Computed values

We ran r²SCAN on LiGaO2 (P4_12_12) and found that its formation energy is -2.20 eV/atom.

When NaBiSe2 (Fd-3m) is calculated with r2SCAN+rVV10, the formation energy is -0.86 eV/atom.

When CaAg2Te2 (P-3m1) is calculated with r2SCAN+rVV10, the formation energy is -0.80 eV/atom.

When Ba6PtTi2O11 (Immm) is calculated with r2SCAN+rVV10, the formation energy is -3.03 eV/atom.

We ran r2SCAN+U on Ni5Ti3O12 (R-3) and found that its formation energy is -2.09 eV/atom.

When Ac2Pt2O7 (Fd-3m) is calculated with r²SCAN, the formation energy is -2.04 eV/atom.

We ran r²SCAN on TlScSe2 (P6_3/mmc) and found that its formation energy is -1.46 eV/atom.

We ran r²SCAN on Zr7MnCo12ZnInSn6 (Imm2) and found that its formation energy is -0.32 eV/atom.

When Ra2PbTiO6 (Fm-3m) is calculated with r²SCAN, the formation energy is -2.57 eV/atom.

We ran r2SCAN+U on Ba4SrFeSb2O12 (I4/mmm) and found that its formation energy is -2.49 eV/atom.

We ran r²SCAN on PdCuBe4 (F-43m) and found that its formation energy is -0.30 eV/atom.

When LiLuSn (F-43m) is calculated with r²SCAN, the formation energy is -0.48 eV/atom.